P₄Ru₆Y (P-6m2), neutral Ru monovacancy (11-fold site), supercell of 33 atoms by GGA-PBEsol => mean density of states in a window of roughly ±0.4 eV centred on EF 0.517 states/eV per atom
Ruddlesden-Popper strontium orthotitanate by GGA-PBEsol => lattice parameter along the a axis 3.871 angstrom, lattice parameter c 12.49 angstrom; vs experiment: a = 3.876, c = 12.561 Å (tetragonal layered perovskite, powder, from SrCO3 + TiO(OH)2, annealed 1100 C, X-ray diffraction)
A15 SnTa₃, Sn-site Cu, 1 out of 8 by r²SCAN => mean density of states in a window of roughly ±0.4 eV centred on EF 1.007 states/eV per atom
Ba₃CrNb₂O₉ (P-3m1) by HSE (remark: doubtful: it includes the strain energy of another functional's geometry) => E_f -2.88 eV/atom